Calculated properties

amorphous indium-gallium oxide (1:2 In:Ga), O atom (bonded to 3 Ga; 3.75 Å from the defect) at interstitial H (charge -1; as H on metal; nearest metals Ga at 1.8 Å, In at 2.0 Å, In at 2.1 Å, Ga at 3.0 Å and Ga at 3.6 Å) | DFT-r2SCAN (remark: such values missed their lab check; a learned potential made the glass; usually not the lowest form at this charge) | ¹⁷O quadrupolar coupling constant C_Q 5.06 MHz | EFG asymmetry parameter η 0.75
amorphous In-Zn oxide (In:Zn = 2:1), O atom (bonded to 4 In; 2.88 Å from the defect) at interstitial H (charge -1; as H on metal; nearest metals Zn at 1.9 Å, In at 2.0 Å, Zn at 2.1 Å, Zn at 2.8 Å and In at 3.3 Å) | DFT-r2SCAN (remark: such values missed their lab check; a learned potential made the glass; usually not the lowest form at this charge) | ¹⁷O quadrupolar coupling constant C_Q 2.53 MHz | EFG asymmetry parameter η 0.47
amorphous InGaZnO4, O atom (bonded to 2 In and 1 Zn; 2.74 Å from the defect) at an O vacancy (charge +2; the missing O was bonded to 2 Ga and 1 Zn; nearest metals Zn at 2.1 Å, Ga at 2.4 Å, Zn at 2.9 Å, Ga at 2.9 Å and In at 3.1 Å) | LAK on r2SCAN geometries (remark: such values missed their lab check; a learned potential made the glass) | ¹⁷O quadrupolar coupling constant C_Q 5.29 MHz
amorphous multicomponent oxide with In, Ga and Zn cations in a mole ratio of 2:3:1, O atom (bonded to 2 In, 1 Ga and 1 Zn at 1.85 to 2.26 Å), undefected host, quenched structure no. 5 | r2SCAN with semicore states (remark: such values missed their lab check; a learned potential made the glass) | ¹⁷O quadrupolar coupling constant C_Q 3.52 MHz
amorphous gallium-zinc oxide (1:2 Ga:Zn), O atom (bonded to 1 Ga and 3 Zn; 3.89 Å from the defect) at an O vacancy (charge +2; the missing O was bonded to 2 Ga and 2 Zn; nearest metals Zn at 2.1 Å, Ga at 2.2 Å, Ga at 2.5 Å, Zn at 2.6 Å and Zn at 3.1 Å) | LAK on r2SCAN geometries (remark: such values missed their lab check; a learned potential made the glass; includes a lasting rearrangement of the glass; the sign means little, as η is near 1) | ¹⁷O quadrupolar coupling constant C_Q -1.62 MHz
amorphous In-Ga-Zn oxide (In:Ga:Zn = 4:1:1), O atom (bonded to 4 In at 2.15 to 2.28 Å), defect-free, quenched sample 7 | LAK on r2SCAN geometries (remark: such values missed their lab check; a learned potential made the glass) | ¹⁷O quadrupolar coupling constant C_Q -2.50 MHz
amorphous In-Zn oxide (In:Zn = 1:5), O atom (bonded to 1 In and 3 Zn; 2.79 Å from the defect) at interstitial H (charge +1; as a hydroxyl; nearest metals Zn at 2.3 Å, Zn at 2.4 Å, Zn at 2.5 Å, Zn at 2.5 Å and Zn at 2.8 Å) | HSE06 on r2SCAN geometries (remark: such values missed their lab check; a learned potential made the glass) | ¹⁷O quadrupolar coupling constant C_Q -1.87 MHz
amorphous multicomponent oxide with In, Ga and Zn cations in a mole ratio of 3:1:1, O atom (of a hydroxyl; neighbours Zn at 1.98 Å (which has 4 O), In at 2.10 Å (5 O); H at 0.973 Å; 0.97 Å from the defect) at interstitial H (charge +1; as a hydroxyl; nearest metals Zn at 2.4 Å, In at 2.6 Å, In at 2.7 Å, In at 2.8 Å and In at 3.4 Å) | HSE06 on r2SCAN geometries (remark: such values missed their lab check; a learned potential made the glass; the sign means little, as η is near 1) | ¹⁷O quadrupolar coupling constant C_Q 6.09 MHz | EFG asymmetry parameter η 0.94
amorphous multicomponent oxide with In, Ga and Zn cations in a mole ratio of 1:2:1, O atom (bonded to 1 In and 2 Ga; 2.31 Å from the defect) at an O vacancy holding one H (charge -1; as H on metal; the missing O was bonded to 1 In and 2 Ga; nearest metals Ga at 1.9 Å, In at 2.0 Å, Ga at 2.5 Å, Zn at 2.7 Å and In at 3.1 Å) | HSE06 on r2SCAN geometries (remark: such values missed their lab check; a learned potential made the glass; metals trap two of the electrons, and in HSE06 such forms are almost never as stable as charge +1; includes a lasting rearrangement of the glass) | ¹⁷O quadrupolar coupling constant C_Q 6.49 MHz
amorphous In-Ga-Zn oxide (In:Ga:Zn = 1:4:1), O atom (bonded to 3 Ga at 1.87 to 1.92 Å), defect-free, quenched sample 7 | r2SCAN with semicore states (remark: such values missed their lab check; a learned potential made the glass) | ¹⁷O quadrupolar coupling constant C_Q 5.75 MHz
amorphous In-Ga-Zn oxide (In:Ga:Zn = 1:1:4), O atom (bonded to 1 In and 3 Zn; 3.52 Å from the defect) at an O vacancy holding two H (charge +2; as one H on metal and a hydroxyl; the missing O was bonded to 2 In and 2 Zn; nearest metals In at 1.9 Å, Zn at 2.1 Å, Zn at 2.2 Å, Ga at 3.1 Å and In at 3.2 Å) | LAK on r2SCAN geometries (remark: such values missed their lab check; a learned potential made the glass) | ¹⁷O quadrupolar coupling constant C_Q 2.45 MHz
amorphous In-Ga-Zn oxide (In:Ga:Zn = 3:2:1), O atom (bonded to 3 In and 1 Zn at 1.96 to 2.24 Å), defect-free, quenched sample 6 | LAK on r2SCAN geometries (remark: such values missed their lab check; a learned potential made the glass) | ¹⁷O quadrupolar coupling constant C_Q -1.90 MHz
amorphous In-Ga oxide (In:Ga = 1:5), O atom (bonded to 1 In and 2 Ga; 2.43 Å from the defect) at interstitial H (charge -1; as a hydroxyl; nearest metals Ga at 2.3 Å, Ga at 2.5 Å, Ga at 2.6 Å, Ga at 2.7 Å and Ga at 2.9 Å) | LAK on r2SCAN geometries (remark: such values missed their lab check; a learned potential made the glass; metals trap two of the electrons, and in HSE06 such forms are almost never as stable as charge +1; includes a lasting rearrangement of the glass) | ¹⁷O quadrupolar coupling constant C_Q 4.34 MHz
amorphous multicomponent oxide with In, Ga and Zn cations in a mole ratio of 10:1:1, O atom (bonded to 4 In; to 3 In without the defect; 3.22 Å from the defect) at interstitial H (charge -1; as a hydroxyl; nearest metals In at 2.4 Å, In at 2.5 Å, In at 2.7 Å, In at 2.9 Å and Ga at 3.2 Å) | LAK on r2SCAN geometries (remark: such values missed their lab check; a learned potential made the glass; it may ionize in a larger cell; metals trap two of the electrons, and in HSE06 such forms are almost never as stable as charge +1; includes a lasting rearrangement of the glass) | ¹⁷O quadrupolar coupling constant C_Q -1.84 MHz
amorphous In-Ga-Zn oxide (In:Ga:Zn = 1:3:2), O atom (bonded to 2 Ga and 1 Zn; 3.62 Å from the defect) at interstitial H (charge -1; as H on metal; nearest metals Ga at 1.8 Å, Zn at 1.8 Å, Zn at 2.8 Å, In at 2.9 Å and Ga at 3.1 Å) | LAK on r2SCAN geometries (remark: such values missed their lab check; a learned potential made the glass; usually not the lowest form at this charge) | ¹⁷O quadrupolar coupling constant C_Q 3.88 MHz
amorphous Ga-Zn oxide (Ga:Zn = 1:1), O atom (bonded to 1 Ga and 3 Zn at 1.84 to 2.32 Å), defect-free, quenched sample 4 | LAK on r2SCAN geometries (remark: such values missed their lab check; a learned potential made the glass) | ¹⁷O quadrupolar coupling constant C_Q 3.45 MHz
amorphous indium-gallium oxide (1:1 In:Ga), O atom (bonded to 2 In and 1 Ga; 2.63 Å from the defect) at an O vacancy holding two H (charge +2; as one H on metal and a hydroxyl; the missing O was bonded to 2 In and 2 Ga; nearest metals Ga at 2.0 Å, In at 2.3 Å, Ga at 2.3 Å, In at 3.0 Å and In at 3.3 Å) | LAK on r2SCAN geometries (remark: such values missed their lab check; a learned potential made the glass) | ¹⁷O quadrupolar coupling constant C_Q 5.59 MHz
amorphous indium-zinc oxide (1:3 In:Zn), O atom (bonded to 1 In and 3 Zn; 3.73 Å from the defect) at an O vacancy (charge +2; the missing O was bonded to 4 Zn; nearest metals Zn at 1.9 Å, Zn at 2.1 Å, Zn at 2.4 Å, Zn at 2.9 Å and Zn at 2.9 Å) | LAK on r2SCAN geometries (remark: such values missed their lab check; a learned potential made the glass; the sign means little, as η is near 1) | ¹⁷O quadrupolar coupling constant C_Q 2.39 MHz
amorphous Ga-Zn oxide (Ga:Zn = 5:1), O atom (bonded to 3 Ga at 1.83 to 2.04 Å), defect-free, quenched sample 7 | r2SCAN with semicore states (remark: such values missed their lab check; a learned potential made the glass) | ¹⁷O quadrupolar coupling constant C_Q 6.88 MHz
amorphous In2O3, O atom (bonded to 4 In; 3.31 Å from the defect) at an O vacancy (charge 0; the missing O was bonded to 4 In; nearest metals In at 1.7 Å, In at 2.0 Å, In at 2.3 Å, In at 2.7 Å and In at 3.4 Å) | DFT-r2SCAN (remark: such values missed their lab check; a learned potential made the glass) | ¹⁷O quadrupolar coupling constant C_Q 2.33 MHz | EFG asymmetry parameter η 0.75
amorphous indium-gallium oxide (2:1 In:Ga), O atom (bonded to 3 In; to 3 In and 1 Ga without the defect; 3.33 Å from the defect) at an O vacancy holding one H (charge -1; as H on metal; the missing O was bonded to 2 In and 1 Ga; nearest metals In at 1.9 Å, In at 2.0 Å, Ga at 2.8 Å, In at 3.4 Å and In at 3.4 Å) | HSE06 on r2SCAN geometries (remark: such values missed their lab check; a learned potential made the glass; it may ionize in a larger cell; metals trap two of the electrons, and in HSE06 such forms are almost never as stable as charge +1; includes a lasting rearrangement of the glass) | ¹⁷O quadrupolar coupling constant C_Q 5.25 MHz
amorphous gallium-zinc oxide (1:5 Ga:Zn), O atom (bonded to 2 Ga and 1 Zn at 1.84 to 1.95 Å), undefected host, quenched structure no. 5 | LAK on r2SCAN geometries (remark: such values missed their lab check; a learned potential made the glass) | ¹⁷O quadrupolar coupling constant C_Q 3.78 MHz
amorphous multicomponent oxide with In, Ga and Zn cations in a mole ratio of 5:1:3, O atom (bonded to 3 In and 1 Zn; 2.88 Å from the defect) at an O vacancy (charge +2; the missing O was bonded to 2 In and 2 Zn; nearest metals Zn at 2.4 Å, In at 2.6 Å, Zn at 2.6 Å, In at 2.7 Å and In at 3.3 Å) | LAK on r2SCAN geometries (remark: such values missed their lab check; a learned potential made the glass; includes a lasting rearrangement of the glass) | ¹⁷O quadrupolar coupling constant C_Q -2.19 MHz
amorphous indium-zinc oxide (1:2 In:Zn), O atom (bonded to 2 In and 2 Zn at 1.87 to 2.17 Å), undefected host, quenched structure no. 4 | r2SCAN with semicore states (remark: such values missed their lab check; a learned potential made the glass) | ¹⁷O quadrupolar coupling constant C_Q 0.97 MHz
amorphous Ga2O3, O atom (bonded to 3 Ga; 2.92 Å from the defect) at an O vacancy (charge 0; the missing O was bonded to 3 Ga; nearest metals Ga at 1.5 Å, Ga at 1.6 Å, Ga at 2.1 Å, Ga at 3.2 Å and Ga at 3.4 Å) | HSE06 on r2SCAN geometries (remark: such values missed their lab check; a learned potential made the glass; the sign means little, as η is near 1) | ¹⁷O quadrupolar coupling constant C_Q 3.95 MHz
amorphous In-Ga-Zn oxide (In:Ga:Zn = 5:1:6), O atom (bonded to 3 In; to 4 In without the defect; 3.89 Å from the defect) at an O vacancy holding two H (charge +2; as one H on metal and a hydroxyl; the missing O was bonded to 1 In and 2 Zn; nearest metals Zn at 1.9 Å, Zn at 2.0 Å, In at 2.2 Å, Zn at 2.7 Å and Zn at 3.1 Å) | DFT-r2SCAN (remark: such values missed their lab check; a learned potential made the glass) | ¹⁷O quadrupolar coupling constant C_Q 3.58 MHz | EFG asymmetry parameter η 0.85
amorphous multicomponent oxide with In, Ga and Zn cations in a mole ratio of 1:1:2, O atom (bonded to 1 Ga and 2 Zn; 2.93 Å from the defect) at an O vacancy (charge 0; the missing O was bonded to 2 In, 1 Ga and 1 Zn; nearest metals Ga at 1.6 Å, In at 1.9 Å, Zn at 2.3 Å, In at 2.7 Å and Ga at 3.0 Å) | HSE06 on r2SCAN geometries (remark: such values missed their lab check; a learned potential made the glass; includes a lasting rearrangement of the glass) | ¹⁷O quadrupolar coupling constant C_Q 4.93 MHz
amorphous In-Ga-Zn oxide (In:Ga:Zn = 1:3:6), O atom (bonded to 1 In, 1 Ga and 1 Zn; 2.66 Å from the defect) at an O vacancy holding one H (charge -1; as H on metal; the missing O was bonded to 1 Ga and 3 Zn; nearest metals Zn at 1.5 Å, Ga at 1.7 Å, Zn at 2.0 Å, Zn at 2.3 Å and Ga at 3.4 Å) | HSE06 on r2SCAN geometries (remark: such values missed their lab check; a learned potential made the glass; metals trap two of the electrons, and in HSE06 such forms are almost never as stable as charge +1) | ¹⁷O quadrupolar coupling constant C_Q 5.25 MHz
amorphous Ga-Zn oxide (Ga:Zn = 2:1), O atom (bonded to 3 Ga at 1.81 to 1.94 Å), defect-free, quenched sample 4 | r2SCAN with semicore states (remark: such values missed their lab check; a learned potential made the glass) | ¹⁷O quadrupolar coupling constant C_Q 5.78 MHz